First-principles data

According to HSE06+BSE, ordered BaI₁.₅Br₀.₅ (P4̄m2) has a refractive index n at 589 nm with electron-hole interaction of 2.165. According to RPA@r2SCAN, AlRhIrTi (I4̄m2) has a formation energy per atom of -1.01 eV per atom. At the HSE06 level, Sn₂Si₃C₄Ge (R3m) (at a pressure of 3 GPa) shows a volume of 14.1 A^3/atom. At the r2SCAN level, ordered Mg₀.₅Cd₀.₅O (R3m) (remark: doubtful) shows a low-frequency dielectric constant of 7.7.